Computed values

Calculations on Ag11Mg11Fe3AlO3F39 in P1 with HSE06 yield a calculated energy band gap of 2.37 eV.

With PBEsol, we obtain for ZrNb3Fe8 (20-21) in P3m1 a γ_surf of 3.05 J m-2.

With r2SCAN, we obtain for Ti2Mn2H in P4/mmm a largest atom-resolved magnetic moment of 2.99 μB, a spontaneous magnetization of 0.00 T and an abs((N_↑ − N_↓)/(N_↑ + N_↓)) at EF of 0.00 %.

With r2SCAN, we obtain for Y2Fe14Co3 in R-3m a mass density of 7.30 g/cm³, a decomposition energy (negative if stable) of 27 meV atom⁻¹, a cohesive energy per atom of 4.68 eV/atom and a Fermi-level density of states of 0.47 per eV per atom.

With r2SCAN, we obtain for LaSn3Si3 in Pmma a volume of 25.2 Å^3/atom.

Calculations on TiMoCo2Si2 in I-42d with r2SCAN+rVV10 yield a mass density of 6.37 g/cm³, a decomposition energy (negative if stable) of 56 meV atom⁻¹ and a cohesive energy per atom of 5.65 eV/atom.

With derived from r2SCAN and from the RPA on the volume (on r2SCAN's orbitals), we obtain for CsAgI2 in I4/mcm a RPA contraction of 4.6 %.

With r2SCAN+rVV10, we obtain for InOF (indium oxide fluoride) in P21/m a shear modulus of elasticity of 47.3 GPa and a Young's modulus (Y) of 127 GPa.

Calculations on YHf3N3 in R3m with r2SCAN yield a formation energy per atom of -1.63 eV/atom.

Calculations on VCoPd in I4mm with r2SCAN yield a mass density of 9.11 g/cm³, a decomposition energy (negative if stable) of 115 meV atom⁻¹, a cohesive energy per atom of 4.59 eV/atom and a Fermi-level density of states of 0.59 per eV per atom.

Calculations on the (010) face of Be2SiO4 (beryllium orthosilicate) in Pc with r2SCAN yield a γ_surf of 0.97 J m-2.

With HSE06, we obtain for ordered Ba0.5Sr0.5TcO3 in P4/mmm a calculated minimum direct band gap of 2.86 eV, a mass density of 6.78 g/cm³ and a decomposition energy (negative if stable) of 6 meV atom⁻¹.